DFT results

Task: estimate the MS1 result for ordered TiIn0.5Al0.5 in P4/mmm.
Answer: formation energy from the elements -0.36 eV per atom